DFT results

Calculations on FeCo2 (P-3m1) with PBEsol yield a magnetic moment of 1.98 μB/atom.
Calculations on HfTiSe4 (Pc) with MACE-MPA-0 (machine-learned potential) yield a minimum optical phonon frequency ω_min at the Γ point (imaginary modes negative) of 52.10 cm^-1.
With HSE06, we obtain for ordered SnS0.25Se0.5Te0.25 (Pmmm) (remark: doubtful: the step to a band edge, which was taken from another method's bands, may not hold here) a calculated band gap of 0.00 eV.
With EAM (force field), we obtain for the (11-20) surface of PtAgCu3 (R3m) (8.2 Å film) a surface formation energy of 1.72 J m⁻².